First-principles data

stack of amorphous Al2O3 on monolayer WSe2, interface 1
functional: r²SCAN+rVV10
remark: one small model of the interface; the same calculation in HSE06 missed its lab check
valence band offset (VBM of monolayer WSe2 less that of amorphous Al2O3): 1.76 eV
conduction band offset (CBM of amorphous Al2O3 less that of monolayer WSe2): 1.12 eV